First-principles data

r²SCAN gives vacancy-ordered double perovskite potassium hexachlorohafnate(IV) an atomic volume of 28 Å³ per atom. GGA-PBEsol gives Cd4SSe2Te (space group Pm, no. 6) (+2.25% (010) biaxial strain) an atomic volume of 29 Å³ per atom. GGA-PBE gives CdZnS2 (space group P3m1) (+0.75% uniaxial strain along [1-100]) an atomic volume of 23 Å³ per atom. rigid-ion Morse (force field) predicts that ZrTiO4 (zirconium titanate) (space group I-4m2, no. 119) has an atomic volume of 13 Å³ per atom.